First-principles data

cubic Ag3SO4F (space group P-43m); DFT (LDA); m_e* 0.40 m_0
hexagonal SiO2 (space group P6222), -0.8% uniaxial strain along [0001]; DFT-PBEsol (remark: doubtful); hole eff. mass (directional harmonic avg.) 2.912 m_0
Li2CaGeSe4 (space group I-42m); DFT-r2SCAN; frequency of the lowest Γ-point optical mode (negative values denote imaginary frequencies) 84.51 cm-1
trigonal In5AlP4Bi2 (space group P3m1), on the lattice of In5AlP4Sb2; DFT-HSE06 (remark: doubtful: the k-points may have missed a band edge, or a crossing of bands); computed E_g (direct) 0.155 eV
orthorhombic Cu2Au3Sn (space group Cmmm); r²SCAN+SOC; computed energy band gap 0.00 eV
tetragonal Hf3VO8 (space group P-4m2); SCAN; largest atomic spin magnetic moment 1.103 μ_B
chlorothiazide form I (C7H6ClN3O4S2), +1.5% biaxial strain in the (001) plane; HSE06+D3; maximum first-shell O–neighbour separation r_max 1.427 Å
monoclinic C3Cl3N3 (space group C2/c); HSE06+D3(BJ); computed energy band gap 5.30 eV
tetragonal Sc4ZrFe5 (space group P4/mmm); vdW-DF-cx+SOC; total magnetic moment per atom 0.22 μ_B/atom
tetragonal TmMn2Sn2 (space group I4/mmm), on the lattice of TmMn2Ge2; DFT-HSE06; D(E) averaged from about 0.2 eV below to about 0.2 eV above E_F 0.226 states/eV per atom; spin polarisation of the electronic states near the Fermi level -27.76 %; largest atomic spin magnetic moment 3.899 μ_B
tetragonal Sc4AsSe3 (space group I4/mmm); BEEF-vdW; E_form -1.53 eV/atom
trigonal Mg2CdZnO4 (space group P3m1); vdW-DF-cx; hole eff. mass (directional harmonic avg.) 0.943 m_0
hexagonal NbAuIn (space group P63/mmc); DFT-HSE06; elastic stiffness constant C33 260.1 GPa; elastic stiffness constant C44 59.69 GPa; ν (Hill average) 0.341; longitudinal sound speed in the polycrystalline material 4.341 km/s; isotropic aggregate V_S 2.135 km/s; Debye temperature Θ_D from the average sound velocity 269.1 K
monoclinic LuAgTeSe (space group P2/m); DFT-PBEsol; computed E_g (direct) 0.442 eV
Cs2InF5 (space group P4/mmm), +0.75% biaxial strain in the (001) plane; DFT-PBEsol; elastic strain energy 0.200 meV per atom; half-trace of the in-plane stress tensor (compression negative) 0.235 GPa
rhombohedral InAl4P4Sb (space group R3m); DFT-HSE06; computed E_g (direct) 1.437 eV
monoclinic C5FeSe5 (space group C2/c), -1% biaxial strain in the (100) plane; DFT (LDA); hole eff. mass (directional harmonic avg.) 1.182 m_0
Bi3S3O2 (space group I4/mmm), at 4 GPa; GW (G0W0 from HSE06); computed energy band gap 0.80 eV
rhombohedral IrPtNi2Al4 (space group R-3m); DFT-PBEsol; cell volume per atom 12.9 Å3/atom
tetragonal La2CoPtC (space group P4/mmm); MACE-MPA-0 (machine-learned potential); compression modulus 103 GPa
orthorhombic NiAu4 (space group Immm), on the lattice of PdAu4; DFT-r2SCAN; D(E) averaged from about 0.2 eV below to about 0.2 eV above E_F 0.607 states/eV per atom
tetragonal TaIrNi2 (space group P4/mmm), on the lattice of TaCoNi2; DFT-PBEsol; total magnetic moment per atom 0.00 μ_B/atom
hexagonal Rb2NaBi (space group P63/mmc); DFT-PBEsol; G_VRH 7.52 GPa; E_Hill 18.69 GPa; elastic stiffness constant C11 24.63 GPa; elastic stiffness constant C12 8.31 GPa; elastic stiffness constant C13 6.15 GPa; elastic stiffness constant C33 19.45 GPa
cubic Zr4B3C (space group Pm-3m); DFT-PBEsol; E_form -0.51 eV/atom